Calculated properties

Cu12Al (Im-3) was studied in r²SCAN, where its enthalpy of formation equals 0.0 eV per atom. Ti8In2N7 (P-6m2) was studied in DFT-LDA, where its enthalpy of formation equals -1.8 eV per atom. Within r2SCAN+rVV10, a Sc2CuKS4(10-17) slab (R3m) is found to have a surface formation energy of 0.6 J/m². Within r2SCAN+rVV10, NdBCTe (Cmce) is found to have a cell volume per atom of 19 Å3/atom. Li2GeSe2S (Cmc21) was studied in r2SCAN+rVV10, where its cell volume per atom equals 22 Å3/atom. a HfMgGe3O9(10-2) slab (P-1) was studied in r²SCAN, where its surface formation energy equals 1.2 J/m². Al3S4Cl (C2) was studied in r²SCAN, where its shear modulus equals 14 GPa and its Young's modulus equals 33 GPa. Within HSE, Al18Zn5O32 (R3m) is found to have a theoretical E_g^dir of 5.50 eV, a density of 4.28 g cm⁻³ and an E_hull (compound itself excluded from the hull) of 18 meV/atom.